Relaxed structures from a DFT study of Si substituting for Hf at the (110) twin boundary in monoclinic HfO2

They can include metastable forms and reference structures, such as a clean host or a free molecule. Learned potentials proposed many of the starting structures, and made any amorphous part.

A periodic cell (Hf107O216Si), relaxed in r2SCAN:
324
Lattice="9.7484 7.2311 0 -6.1364 7.2311 0 0 0 32.7046" pbc="T T T"
Hf -3.894 6.726 0.081
Hf 1.402 6.726 0.078
Hf 6.695 6.725 0.081
O 1.209 1.187 0.36
O 0.368 8.417 0.36
O 5.663 8.417 0.362
O -0.09 6.302 1.718
O 5.204 6.301 1.719
O 4.362 13.533 1.719
Hf -0.402 0.834 1.81
O -2.75 6.368 1.751
O 2.545 6.367 1.75
O 7.839 6.367 1.752
Hf -1.243 8.064 1.809
Hf 4.05 8.064 1.809
O 2.346 3.277 1.864
O 1.505 10.508 1.865
O 6.8 10.508 1.865
O -0.258 2.917 2.042
Hf -1.362 4.633 2.018
Hf 3.932 4.633 2.019
O -1.1 10.148 2.042
O 4.195 10.148 2.041
Hf 3.091 11.864 2.019
O 1.198 1.093 3.236
O 0.356 8.323 3.236
O 5.651 8.323 3.236
Hf -3.95 6.578 3.458
Hf 1.346 6.579 3.458
Hf 6.639 6.578 3.458
Hf 1.323 3.103 3.609
Hf 0.482 10.333 3.61
Hf 5.777 10.333 3.609
O -2.253 7.882 3.655
O 3.041 7.882 3.655
O 8.335 7.883 3.654
O -2.515 4.814 3.831
O 0.112 4.83 3.799
O 2.78 4.812 3.831
O 5.407 4.828 3.8
O 1.938 12.043 3.832
O 4.566 12.059 3.798
O -0.056 2.646 5.302
O 2.59 2.695 5.27
O -0.898 9.874 5.305
O 1.748 9.923 5.268
O 4.397 9.874 5.304
O 7.043 9.926 5.267
Hf -1.257 4.409 5.509
Hf 4.038 4.409 5.512
O -3.839 6.932 5.461
O 1.454 6.93 5.463
O 6.749 6.933 5.462
Hf 3.197 11.641 5.511
Hf -2.151 8.197 5.68
Hf 3.143 8.197 5.683
Hf 8.439 8.199 5.679
O -1.195 6.422 5.947
O 4.1 6.422 5.939
O 3.26 13.655 5.94
O 0.459 4.656 6.775
O 5.754 4.656 6.773
O 4.914 11.887 6.773
Hf 1.396 2.874 7.039
Hf 0.554 10.104 7.038
Hf 5.846 10.101 7.038
Hf -4.795 6.664 7.239
Hf 0.501 6.663 7.241
Hf 5.792 6.666 7.239
O -2.18 4.111 7.307
O 3.114 4.114 7.312
O 2.274 11.34 7.306
O 0.133 1.202 7.435
O -0.71 8.428 7.442
O 4.58 8.429 7.442
O -3.357 8.383 7.479
O 1.937 8.375 7.483
O 7.233 8.39 7.477
O -3.519 6.234 8.896
O -0.864 6.185 8.948
O 1.756 6.232 8.917
O 4.414 6.187 8.934
O 7.071 6.239 8.886
O 3.583 13.425 8.931
O 1.445 3.273 9.06
Hf -2.084 7.95 9.138
Hf 8.508 7.955 9.135
O 0.604 10.502 9.054
O 5.899 10.502 9.056
Hf 3.196 7.946 9.153
Hf -2.129 4.508 9.317
Hf 3.161 4.509 9.328
Hf 2.329 11.747 9.321
O -1.19 2.733 9.608
O -2.054 9.95 9.609
O 3.246 9.953 9.604
O 0.469 0.959 10.436
O -0.384 8.185 10.437
O 4.894 8.185 10.433
Hf -4.711 6.418 10.697
Hf 0.562 6.42 10.708
Hf 5.88 6.42 10.687
Hf -0.305 10.209 10.84
Hf 4.977 10.199 10.845
Hf 0.539 2.976 10.851
O -2.997 7.642 10.934
O 2.226 7.663 10.939
O 7.557 7.7 10.909
O 3.789 11.967 11.049
O -3.318 4.69 11.093
O -0.675 4.744 11.074
O 1.957 4.702 11.105
O 4.627 4.727 11.055
O 1.136 11.951 11.075
O 1.795 2.529 12.506
O 0.956 9.816 12.46
O 6.251 9.781 12.512
O -0.841 2.57 12.599
O -1.682 9.736 12.595
O 3.618 9.772 12.558
Hf -2.066 4.256 12.727
Hf 3.263 4.278 12.745
O -4.554 6.716 12.732
O 6 6.743 12.711
Hf 2.392 11.517 12.749
O 0.62 6.796 12.889
Hf -2.88 8.03 12.941
Hf 7.686 8.033 12.937
Hf 2.416 8.065 12.947
O 3.366 6.288 13.107
O 2.555 13.537 13.1
O -1.856 6.26 13.189
O 4.82 4.445 14.216
O -0.411 4.65 14.158
Si -0.401 6.423 14.199
O 3.991 11.7 14.214
Hf 0.605 2.791 14.294
Hf -0.204 9.906 14.296
Hf 5.069 9.971 14.297
O 2.198 4.091 14.439
O 1.301 11.424 14.442
O -3.07 4.111 14.479
Hf 5.007 6.485 14.523
Hf 4.16 13.766 14.53
O -0.582 1.071 14.65
O -1.222 8.026 14.575
O 3.92 8.268 14.639
O 1.433 8.63 14.619
O 6.533 8.249 14.666
O -4.025 8.273 14.669
O 0.579 6.486 15.706
O 3.361 6.168 15.972
O 2.586 13.409 16.032
Hf 2.373 7.919 16.235
O 0.958 2.912 16.323
O -1.845 6.152 16.296
O -4.51 6.314 16.29
O 6.045 6.339 16.309
O 5.397 10.13 16.343
O 0.116 10.151 16.338
Hf 2.639 4.284 16.39
Hf -2.936 7.847 16.384
Hf 7.647 7.852 16.352
Hf 1.741 11.542 16.418
Hf -2.742 4.275 16.471
O -2.45 9.821 16.562
O -1.654 2.612 16.652
O 2.815 9.865 16.659
Hf -0.159 6.332 17.627
O 4.072 4.658 18.029
O 1.391 4.75 17.967
O 1.457 7.597 18.043
Hf -0.062 2.896 18.133
O -3.868 4.605 18.14
O -1.218 4.617 18.118
O -1.221 8.024 18.117
Hf -0.91 10.151 18.133
O 0.599 11.863 18.104
O 3.242 11.883 18.087
O -0.366 0.781 18.185
O -3.817 7.834 18.208
O 6.783 7.835 18.22
O 4.073 8.003 18.171
Hf 4.378 10.116 18.156
Hf -5.271 6.334 18.322
Hf 5.332 6.348 18.33
O 2.732 9.828 19.505
O -2.51 9.885 19.512
O -1.65 2.646 19.585
Hf 2.587 4.445 19.741
Hf -2.646 4.405 19.821
Hf 2.552 7.8 19.846
Hf 1.801 11.609 19.78
O 0.968 3.077 19.913
Hf -2.679 7.882 19.931
Hf 7.907 7.878 19.933
O 3.892 6.176 20.045
O 0.099 10.29 19.951
O 5.382 10.273 19.982
O -4.145 6.18 20.117
O 6.486 6.174 20.134
O 3.004 13.411 20.089
O -1.516 6.177 20.162
O 1.311 6.116 20.259
O 1.357 8.308 21.54
O -0.426 1.106 21.601
O -3.918 8.271 21.574
O -1.285 8.348 21.593
O 3.995 8.315 21.581
O 6.668 8.281 21.586
O 2.547 4.005 21.738
Hf -0.064 6.558 21.738
O -2.804 4.044 21.799
Hf -5.367 6.566 21.823
Hf 5.221 6.569 21.817
O 1.676 11.275 21.769
Hf 0.842 2.777 21.979
Hf -0.012 9.995 21.988
Hf 5.268 9.985 22.002
O -0.13 4.537 22.209
O 5.177 4.554 22.228
O 4.316 11.778 22.222
O -1.765 6.315 23.086
O 3.515 6.304 23.055
O 2.673 13.548 23.069
Hf -2.694 8.089 23.341
Hf 2.573 8.092 23.304
Hf 7.884 8.107 23.352
Hf -1.799 4.318 23.545
Hf 3.488 4.302 23.521
Hf 2.645 11.536 23.54
O -4.424 6.861 23.613
O 0.866 6.863 23.582
O 6.157 6.87 23.616
O -0.586 2.545 23.738
O -1.431 9.773 23.739
O 3.859 9.769 23.731
O 2.049 2.59 23.767
O 1.212 9.819 23.776
O 6.508 9.811 23.794
O -3.069 4.745 25.199
O 2.226 4.737 25.185
O -0.418 4.79 25.233
O 4.87 4.792 25.229
O 1.381 11.974 25.194
O 4.03 12.023 25.231
O 2.576 7.689 25.334
Hf 0.795 3.025 25.435
O -2.727 7.698 25.359
O 7.867 7.688 25.359
Hf -0.05 10.258 25.437
Hf 5.247 10.255 25.442
Hf -4.443 6.461 25.63
Hf 0.854 6.468 25.597
Hf 6.143 6.459 25.628
O 0.766 1.019 25.907
O -0.074 8.252 25.902
O 5.222 8.252 25.913
O -0.912 2.778 26.706
O -1.751 10.01 26.708
O 3.536 10.007 26.702
Hf -1.846 4.563 26.989
Hf 3.444 4.563 26.98
Hf 2.604 11.794 26.987
Hf -1.792 8.001 27.147
Hf 3.495 7.998 27.134
Hf 8.797 8.002 27.149
O 1.744 3.312 27.221
O 0.9 10.547 27.223
O 6.194 10.547 27.225
O -0.585 6.237 27.367
O 4.709 6.234 27.369
O -3.231 6.287 27.406
O 2.061 6.289 27.389
O 7.358 6.286 27.405
O 3.87 13.466 27.371
O -3.045 8.425 28.826
O 2.248 8.423 28.82
O 7.543 8.425 28.826
O 0.426 1.216 28.866
O -0.414 8.448 28.864
O 4.877 8.448 28.864
O -1.896 4.209 29.011
O 3.398 4.212 29.008
Hf 0.799 6.707 29.046
O 2.559 11.439 29.009
Hf -4.496 6.708 29.057
Hf 6.091 6.709 29.055
Hf 1.691 2.938 29.225
Hf 0.848 10.168 29.226
Hf 6.142 10.167 29.228
O 0.726 4.699 29.461
O 6.021 4.699 29.465
O 5.18 11.93 29.466
O -0.809 6.497 30.533
O 4.485 6.497 30.535
O 3.644 13.728 30.537
Hf -1.85 8.24 30.617
Hf 3.442 8.24 30.612
Hf 8.739 8.241 30.618
Hf -0.89 4.438 30.848
Hf 4.403 4.437 30.847
O -3.484 6.932 30.808
O 1.809 6.933 30.802
O 7.105 6.933 30.807
Hf 3.562 11.668 30.849
O 0.27 2.669 30.975
O 2.904 2.743 30.957
O -0.571 9.9 30.975
O 4.723 9.899 30.976
O 2.061 9.973 30.957
O 7.356 9.973 30.959
O 0.706 4.815 32.333
O 5.999 4.815 32.335
O 5.158 12.046 32.336
Hf 1.763 3.135 32.615
Hf 0.921 10.366 32.615
Hf 6.216 10.366 32.617
O -1.903 4.564 32.669
O 3.392 4.563 32.668
O -2.233 8.095 32.685
O 3.063 8.093 32.683
O 8.357 8.095 32.686
O 2.55 11.794 32.669

A periodic cell (Hf107O216Si), relaxed in r2SCAN:
324
Lattice="9.7484 7.2311 0 -6.1364 7.2311 0 0 0 32.7046" pbc="T T T"
Hf -3.881 6.675 0.091
Hf 1.413 6.675 0.09
Hf 6.708 6.674 0.091
O 1.219 1.133 0.366
O 0.377 8.365 0.367
O 5.673 8.365 0.366
O -0.08 6.244 1.723
O 5.214 6.245 1.722
O 4.374 13.476 1.723
Hf -0.392 0.777 1.825
O -2.739 6.31 1.757
O 2.555 6.309 1.755
O 7.851 6.31 1.756
Hf -1.235 8.008 1.826
Hf 4.061 8.009 1.824
O 2.35 3.227 1.879
O 1.508 10.459 1.878
O 6.804 10.458 1.878
Hf -1.353 4.577 2.042
Hf 3.942 4.577 2.041
Hf 3.101 11.809 2.04
O -0.258 2.857 2.065
O -1.1 10.088 2.064
O 4.196 10.089 2.064
O 1.208 1.036 3.242
O 0.366 8.268 3.24
O 5.661 8.268 3.241
Hf -3.942 6.521 3.47
Hf 1.351 6.519 3.466
Hf 6.646 6.52 3.467
Hf 1.323 3.047 3.624
Hf 0.481 10.278 3.622
Hf 5.776 10.279 3.623
O -2.247 7.82 3.666
O 3.047 7.822 3.662
O 8.343 7.821 3.664
O -2.518 4.759 3.845
O 0.109 4.775 3.808
O 2.776 4.759 3.844
O 5.404 4.776 3.805
O 1.936 11.992 3.845
O 4.564 12.008 3.807
O -0.058 2.587 5.312
O 2.587 2.636 5.28
O -0.902 9.819 5.308
O 4.395 9.823 5.307
O 1.747 9.867 5.275
O 7.042 9.871 5.279
Hf -1.261 4.352 5.526
Hf 4.032 4.353 5.525
O -3.846 6.877 5.473
O 1.449 6.878 5.467
O 6.746 6.88 5.466
Hf 3.193 11.587 5.524
Hf -2.157 8.143 5.696
Hf 3.139 8.145 5.688
Hf 8.436 8.142 5.691
O 4.093 6.367 5.945
O -1.202 6.364 5.951
O 3.253 13.599 5.956
O 0.454 4.6 6.779
O 5.75 4.603 6.771
O 4.91 11.834 6.783
Hf 0.545 10.047 7.047
Hf 1.387 2.816 7.056
Hf 5.843 10.049 7.052
Hf 0.489 6.609 7.245
Hf 5.785 6.61 7.244
O -2.185 4.056 7.323
O 3.105 4.054 7.318
Hf -4.802 6.609 7.257
O 2.267 11.286 7.314
O 0.121 1.143 7.449
O -0.723 8.373 7.442
O 4.575 8.379 7.437
O -3.368 8.325 7.491
O 1.927 8.325 7.485
O 7.224 8.332 7.486
O -0.889 6.131 8.941
O 4.407 6.135 8.922
O -3.537 6.187 8.926
O 1.757 6.165 8.902
O 7.06 6.182 8.895
O 3.573 13.367 8.949
O 1.423 3.212 9.072
Hf 3.199 7.897 9.138
Hf 8.494 7.895 9.143
O 0.587 10.457 9.052
O 5.886 10.451 9.067
Hf -2.102 7.898 9.16
Hf -2.148 4.456 9.338
Hf 3.142 4.458 9.331
Hf 2.307 11.691 9.328
O -1.211 2.671 9.623
O -2.056 9.907 9.587
O 3.237 9.906 9.606
O 0.449 0.906 10.444
O -0.389 8.143 10.42
O 4.904 8.138 10.416
Hf -4.729 6.375 10.733
Hf 0.548 6.364 10.69
Hf 5.853 6.365 10.691
Hf -0.347 10.162 10.845
Hf 0.5 2.908 10.877
O 2.252 7.605 10.912
O 7.553 7.618 10.926
Hf 4.958 10.147 10.859
O 4.584 4.708 11.048
O -3.031 7.626 10.959
O -3.358 4.644 11.11
O 1.933 4.596 11.118
O -0.702 4.683 11.073
O 1.1 11.875 11.089
O 3.76 11.921 11.079
O 0.927 9.742 12.511
O 3.582 9.689 12.548
O 6.219 9.727 12.522
O -1.737 9.773 12.494
O 1.736 2.448 12.623
O -0.88 2.503 12.593
O 0.66 6.68 12.716
O 5.956 6.679 12.726
Hf 2.377 11.452 12.742
Hf -2.1 4.229 12.754
Hf 3.201 4.224 12.753
O -4.643 6.751 12.783
Hf 2.359 7.976 12.919
Hf 7.667 7.966 12.935
Hf -2.947 7.997 12.987
O -1.98 6.228 13.133
O 3.341 6.23 13.125
O 2.504 13.46 13.156
O 3.93 11.608 14.209
O -0.555 4.45 14.329
O 4.747 4.395 14.308
Hf -0.244 9.946 14.286
Hf 5.039 9.906 14.315
Hf 0.513 2.745 14.36
O -1.425 8.298 14.443
O -3.164 4.094 14.46
O 2.143 4.06 14.483
Hf 4.944 6.467 14.545
Hf -0.374 6.556 14.516
O 1.321 11.334 14.475
O 1.181 8.211 14.638
Hf 4.135 13.647 14.602
O -0.602 1.002 14.681
O 3.803 8.222 14.668
O 6.475 8.199 14.65
O -3.994 8.014 14.985
O 3.318 6.072 16.029
O -2.073 6.498 16.093
O 2.549 13.392 16.111
O -4.626 5.789 16.274
O 5.988 6.342 16.324
O 0.601 6.422 16.332
Hf 2.294 7.78 16.306
Si -2.98 7.885 16.337
Hf 7.608 7.872 16.324
O 0.136 10.065 16.348
O 5.43 10.072 16.347
O 0.999 2.842 16.354
Hf 2.707 4.105 16.413
Hf -2.79 4.422 16.424
Hf 1.803 11.453 16.442
O -2.448 9.462 16.601
O -1.676 2.622 16.659
O 2.82 9.75 16.693
O -3.601 7.597 17.878
O 4.163 4.513 17.991
O 1.521 4.579 18.04
O -1.201 4.677 18.013
Hf -0.066 2.89 18.104
O 0.667 11.786 18.111
O 3.279 11.802 18.105
Hf -5.23 6.252 18.199
O 1.638 7.701 18.23
O 6.903 7.713 18.233
Hf -0.808 10.024 18.18
Hf 4.445 10.053 18.163
O 5.927 11.722 18.182
O -0.207 0.774 18.255
Hf 5.392 6.262 18.339
O 4.231 7.961 18.312
Hf 0.097 6.291 18.355
O -0.982 7.995 18.51
O -2.518 9.791 19.488
O -1.603 2.606 19.57
O 2.84 9.806 19.601
Hf -2.603 4.316 19.809
Hf 2.678 4.327 19.763
Hf 1.863 11.57 19.808
Hf -2.616 7.794 19.866
Hf 2.705 7.799 19.944
Hf 7.988 7.816 19.942
O 0.972 3.052 19.951
O -4.088 6.214 20.027
O 5.46 10.195 20.009
O 0.142 10.267 19.994
O 3.923 6.058 20.077
O 3.049 13.341 20.114
O -1.412 6.063 20.155
O 1.251 6.087 20.159
O 6.54 6.107 20.156
O -0.362 1.05 21.61
O -3.855 8.222 21.568
O 1.43 8.217 21.591
O 4.09 8.246 21.629
O 6.747 8.219 21.6
O -1.239 8.271 21.584
O -2.749 4.015 21.808
O 2.591 3.965 21.761
Hf -5.302 6.519 21.794
Hf -0.019 6.509 21.829
Hf 5.298 6.494 21.841
O 1.721 11.218 21.802
Hf 0.893 2.72 21.985
Hf 0.046 9.931 22.018
Hf 5.339 9.939 22.018
O 4.375 11.729 22.215
O -0.066 4.492 22.251
O 5.23 4.485 22.259
O 3.568 6.244 23.076
O -1.706 6.263 23.102
O 2.747 13.497 23.077
Hf -2.657 8.04 23.336
Hf 2.644 8.036 23.36
Hf 7.949 8.044 23.365
Hf 3.542 4.242 23.551
Hf -1.747 4.254 23.565
O -4.369 6.801 23.606
O 0.923 6.807 23.628
O 6.222 6.802 23.63
Hf 2.708 11.491 23.554
O -0.534 2.488 23.749
O -1.374 9.705 23.746
O 3.917 9.722 23.746
O 2.108 2.534 23.785
O 1.271 9.755 23.804
O 6.568 9.758 23.806
O -3.017 4.688 25.211
O 2.276 4.684 25.206
O 4.924 4.731 25.244
O 1.437 11.92 25.207
O 4.087 11.966 25.244
O -0.368 4.734 25.251
Hf 0.846 2.967 25.45
O -2.679 7.643 25.363
O 2.627 7.63 25.37
O 7.916 7.632 25.374
Hf 0.005 10.197 25.455
Hf 5.3 10.199 25.458
Hf -4.392 6.41 25.631
Hf 0.901 6.404 25.643
Hf 6.195 6.401 25.647
O 0.812 0.962 25.912
O -0.025 8.193 25.923
O 5.269 8.193 25.921
O -0.861 2.722 26.721
O -1.702 9.952 26.721
O 3.592 9.952 26.721
Hf -1.799 4.505 27.007
Hf 3.494 4.503 27.002
Hf 2.655 11.737 27.004
O 1.793 3.253 27.233
Hf -1.75 7.944 27.158
Hf 3.549 7.944 27.166
Hf 8.844 7.945 27.166
O 0.951 10.488 27.235
O 6.246 10.485 27.237
O -3.187 6.232 27.412
O -0.54 6.18 27.383
O 2.11 6.23 27.417
O 4.757 6.177 27.382
O 7.405 6.229 27.42
O 3.916 13.412 27.38
O -3.001 8.366 28.838
O 2.294 8.367 28.84
O 7.589 8.367 28.841
O 0.471 1.158 28.877
O -0.372 8.389 28.878
O 4.924 8.388 28.878
O -1.86 4.16 29.026
O 3.436 4.159 29.023
O 2.596 11.39 29.023
Hf 6.137 6.65 29.073
Hf -4.452 6.65 29.068
Hf 0.841 6.651 29.071
Hf 1.728 2.882 29.239
Hf 0.886 10.113 29.24
Hf 6.181 10.113 29.243
O 0.76 4.641 29.47
O 6.056 4.641 29.472
O 5.214 11.873 29.47
O -0.763 6.444 30.561
O 4.532 6.444 30.561
Hf -1.815 8.183 30.636
Hf 3.48 8.184 30.638
Hf 8.776 8.183 30.638
O 3.69 13.675 30.558
O -3.441 6.868 30.818
O 1.854 6.868 30.819
O 7.149 6.868 30.82
Hf -0.854 4.381 30.867
Hf 4.44 4.38 30.866
Hf 3.599 11.613 30.865
O 0.305 2.613 30.983
O 2.938 2.685 30.964
O -0.537 9.844 30.983
O 4.758 9.845 30.983
O 2.096 9.917 30.965
O 7.392 9.917 30.967
O 0.744 4.756 32.34
O 6.038 4.756 32.34
O 5.197 11.988 32.34
Hf 1.798 3.075 32.626
Hf 0.956 10.307 32.626
Hf 6.25 10.308 32.627
O -1.863 4.493 32.685
O 3.433 4.491 32.684
O -2.223 8.051 32.7
O 3.071 8.052 32.7
O 8.367 8.051 32.7
O 2.591 11.724 32.684

A periodic cell (Hf107O216Si), relaxed in r2SCAN:
324
Lattice="9.7484 7.2311 0 -6.1364 7.2311 0 0 0 32.7046" pbc="T T T"
O -1.814 4.461 0.012
O 3.481 4.461 0.011
O -2.255 8.094 0.028
O 3.04 8.095 0.027
O 8.335 8.095 0.028
O 2.639 11.691 0.011
Hf -3.899 6.693 0.101
Hf 1.395 6.694 0.1
Hf 6.69 6.694 0.1
O 1.19 1.146 0.382
O 0.349 8.377 0.383
O 5.644 8.378 0.382
O -0.098 6.242 1.738
O 5.196 6.243 1.736
O 4.355 13.473 1.737
O -2.759 6.311 1.762
O 2.536 6.311 1.761
O 7.831 6.311 1.761
Hf -0.414 0.777 1.851
O 2.304 3.252 1.899
Hf -1.256 8.008 1.852
Hf 4.039 8.009 1.851
O 1.463 10.484 1.899
O 6.758 10.483 1.899
O -0.31 2.846 2.135
Hf -1.375 4.579 2.076
Hf 3.92 4.58 2.074
O -1.152 10.077 2.134
O 4.144 10.078 2.134
Hf 3.079 11.811 2.075
O 1.194 1.038 3.253
O 0.352 8.269 3.253
O 5.647 8.269 3.253
Hf -3.968 6.514 3.484
Hf 1.326 6.513 3.482
Hf 6.621 6.514 3.481
Hf 1.286 3.048 3.646
Hf 0.443 10.279 3.645
Hf 5.739 10.28 3.645
O -2.265 7.8 3.692
O 3.028 7.802 3.689
O 8.324 7.801 3.689
O 0.073 4.783 3.837
O 5.368 4.784 3.833
O 4.527 12.016 3.835
O -2.556 4.763 3.873
O 2.738 4.763 3.873
O 1.897 11.995 3.873
O -0.096 2.582 5.334
O 2.551 2.631 5.301
O -0.939 9.816 5.331
O 4.358 9.816 5.331
O 1.71 9.864 5.299
O 7.005 9.865 5.3
Hf 3.991 4.349 5.549
O -3.894 6.88 5.488
O 1.401 6.88 5.486
O 6.697 6.882 5.483
Hf 3.152 11.581 5.55
Hf -1.302 4.348 5.552
Hf -2.198 8.139 5.717
Hf 3.097 8.14 5.712
Hf 8.393 8.138 5.712
O -1.252 6.357 5.984
O 4.045 6.362 5.978
O 3.203 13.591 5.986
O 0.409 4.595 6.805
O 5.707 4.598 6.798
O 4.867 11.829 6.804
Hf 1.344 2.809 7.075
Hf 0.501 10.041 7.071
Hf 5.798 10.042 7.072
O -2.233 4.049 7.345
O 3.055 4.053 7.338
Hf -4.847 6.604 7.27
Hf 0.443 6.604 7.266
Hf 5.739 6.606 7.262
O 2.222 11.28 7.34
O 0.073 1.139 7.471
O -3.416 8.32 7.51
O 1.879 8.32 7.508
O 7.175 8.325 7.506
O -0.766 8.369 7.464
O 4.526 8.375 7.465
O 4.355 6.136 8.946
O -3.588 6.173 8.936
O 1.704 6.164 8.93
O 7.006 6.174 8.922
O -0.939 6.129 8.967
O 3.521 13.363 8.971
O 1.378 3.196 9.094
O 0.54 10.445 9.08
O 5.834 10.434 9.091
Hf -2.154 7.893 9.177
Hf 3.142 7.89 9.162
Hf 8.44 7.89 9.161
Hf -2.2 4.451 9.358
Hf 3.091 4.453 9.351
Hf 2.254 11.685 9.353
O -1.261 2.668 9.63
O -2.099 9.905 9.597
O 3.187 9.901 9.628
O 0.363 0.896 10.49
O -0.466 8.133 10.476
O 4.819 8.128 10.479
Hf -4.788 6.371 10.737
Hf 0.487 6.357 10.723
Hf 5.787 6.357 10.711
Hf 0.44 2.908 10.893
O -3.117 7.643 10.948
O 2.171 7.624 10.93
O 7.46 7.648 10.931
Hf 4.895 10.147 10.878
Hf -0.406 10.159 10.871
O -3.416 4.632 11.124
O 1.875 4.601 11.126
O -0.764 4.674 11.096
O 4.523 4.703 11.066
O 1.045 11.87 11.116
O 3.701 11.914 11.104
O 0.862 9.742 12.541
O -1.806 9.804 12.52
O -0.946 2.533 12.629
O 1.67 2.47 12.621
O 3.518 9.731 12.611
O 6.141 9.742 12.568
Hf -2.184 4.234 12.781
Hf 3.108 4.221 12.777
O 0.635 6.62 12.757
O 5.921 6.628 12.753
O -4.674 6.7 12.781
Hf 2.3 11.461 12.775
Hf 2.308 7.965 12.933
Hf 7.599 7.967 12.93
Hf -2.974 7.997 12.988
O -2.001 6.213 13.107
O 3.314 6.223 13.119
O 2.476 13.472 13.126
Hf -0.308 9.927 14.326
Hf 0.475 2.727 14.395
O -1.422 8.261 14.384
Hf 4.971 9.915 14.357
O 3.794 11.61 14.414
O 1.996 4.137 14.487
O -3.319 4.191 14.472
O 4.586 4.331 14.466
O -0.745 4.39 14.539
O 1.188 11.396 14.474
Hf 4.877 6.437 14.57
Hf -0.439 6.534 14.559
O 1.145 8.212 14.634
O 6.412 8.202 14.629
Hf 4.073 13.701 14.575
O -0.674 0.994 14.66
O 3.764 8.202 14.667
O -4.027 8.137 14.831
O 3.257 6.069 16.034
O -2.186 6.436 16.044
O 2.458 13.38 16.052
Hf 2.257 7.771 16.291
Hf 7.539 7.833 16.29
O 1.014 2.793 16.376
Hf 2.757 4.019 16.373
Hf -2.583 4.277 16.371
O 5.9 6.408 16.354
O -4.696 6.518 16.398
O 0.531 6.484 16.376
Si -3.268 7.698 16.383
O 0.169 10.011 16.368
O 5.54 10.019 16.369
Hf 1.855 11.426 16.4
O -2.548 9.329 16.607
O -1.585 2.537 16.695
O 2.893 9.73 16.691
O 4.211 4.5 17.976
O 1.59 4.551 18.032
O -1.113 4.659 18.018
O -3.734 4.584 18.054
O -3.471 7.565 18.105
O 0.733 11.791 18.079
O 3.362 11.851 18.064
Hf 0.027 2.881 18.171
O 1.758 7.642 18.246
O 7.034 7.631 18.244
Hf -0.774 10.005 18.197
Hf 4.504 10.081 18.16
Hf 5.448 6.249 18.383
Hf -5.157 6.286 18.412
Hf 0.169 6.281 18.407
O 4.378 8.004 18.434
O -0.064 0.81 18.476
O -0.857 8.006 18.606
O -2.446 9.798 19.536
O -1.583 2.614 19.563
O 2.883 9.823 19.572
Hf 2.747 4.335 19.768
Hf -2.554 4.356 19.781
Hf 1.918 11.582 19.796
Hf -2.514 7.8 19.934
O 1.024 3.096 20.002
Hf 2.798 7.812 19.962
Hf 8.073 7.828 19.969
O 0.194 10.307 20.002
O 5.489 10.311 19.996
O 4.007 6.046 20.096
O -1.307 6.046 20.175
O -3.973 6.139 20.168
O 1.348 6.084 20.199
O 6.627 6.097 20.194
O 3.145 13.32 20.157
O -0.296 1.063 21.649
O -3.788 8.237 21.608
O 1.51 8.235 21.606
O 6.807 8.242 21.612
O -1.146 8.282 21.636
O 4.169 8.271 21.635
O -2.641 3.99 21.794
O 2.677 3.964 21.782
O 1.818 11.209 21.799
Hf -5.229 6.53 21.868
Hf 0.068 6.517 21.856
Hf 5.373 6.51 21.861
Hf 0.968 2.734 22.024
Hf 0.122 9.951 22.03
Hf 5.416 9.965 22.022
O 0.028 4.512 22.315
O 5.319 4.505 22.302
O 4.47 11.748 22.291
O -1.653 6.272 23.109
O 3.632 6.263 23.084
O 2.798 13.507 23.106
Hf -2.582 8.059 23.375
Hf 2.713 8.055 23.38
Hf 8.007 8.065 23.387
Hf -1.687 4.269 23.575
Hf 3.607 4.262 23.57
Hf 2.768 11.498 23.575
O -4.306 6.83 23.656
O 0.986 6.835 23.655
O 6.282 6.829 23.652
O -0.473 2.501 23.781
O 2.177 2.549 23.82
O -1.31 9.726 23.775
O 3.982 9.73 23.766
O 1.336 9.775 23.823
O 6.627 9.78 23.819
O -2.958 4.703 25.231
O 2.336 4.704 25.227
O 1.495 11.935 25.228
O -0.312 4.751 25.277
O 4.983 4.75 25.27
O 4.143 11.981 25.272
O 2.688 7.646 25.391
O -2.613 7.653 25.395
O 7.974 7.653 25.397
Hf 0.902 2.985 25.472
Hf 0.062 10.215 25.473
Hf 5.357 10.215 25.473
Hf -4.335 6.423 25.67
Hf 0.958 6.422 25.666
Hf 6.252 6.421 25.669
O 0.871 0.979 25.946
O 0.034 8.211 25.949
O 5.325 8.21 25.944
O -0.799 2.74 26.757
O -1.64 9.972 26.754
O 3.652 9.97 26.751
Hf -1.744 4.521 27.026
Hf 3.549 4.521 27.024
Hf 2.709 11.752 27.026
Hf -1.692 7.962 27.19
Hf 3.603 7.961 27.19
Hf 8.898 7.962 27.192
O 1.853 3.265 27.252
O 1.011 10.498 27.253
O 6.305 10.495 27.252
O -3.135 6.246 27.442
O -0.488 6.197 27.409
O 2.16 6.247 27.44
O 4.808 6.195 27.406
O 7.455 6.246 27.441
O 3.966 13.427 27.407
O 0.52 1.163 28.907
O -2.95 8.375 28.868
O -0.321 8.395 28.907
O 2.345 8.376 28.867
O 4.973 8.394 28.905
O 7.64 8.375 28.869
O 3.47 4.191 29.049
O 2.63 11.42 29.049
O -1.825 4.19 29.05
Hf -4.403 6.662 29.095
Hf 0.891 6.662 29.093
Hf 6.187 6.662 29.095
Hf 1.768 2.9 29.254
Hf 0.926 10.131 29.255
Hf 6.221 10.131 29.255
O 0.79 4.653 29.483
O 6.086 4.653 29.484
O 5.244 11.884 29.484
O -0.7 6.467 30.626
O 4.595 6.467 30.626
O 3.753 13.698 30.626
Hf -1.778 8.194 30.671
Hf 3.516 8.194 30.67
Hf 8.812 8.194 30.671
O -3.384 6.858 30.841
O 1.911 6.858 30.84
O 7.206 6.858 30.84
Hf -0.817 4.393 30.891
Hf 4.477 4.393 30.891
Hf 3.636 11.624 30.891
O 0.338 2.628 30.998
O 2.973 2.696 30.97
O -0.504 9.859 30.998
O 2.131 9.927 30.97
O 4.792 9.858 30.997
O 7.426 9.927 30.97
O 0.788 4.758 32.354
O 6.083 4.758 32.354
O 5.241 11.989 32.354
Hf 1.83 3.072 32.633
Hf 0.989 10.303 32.633
Hf 6.284 10.303 32.633
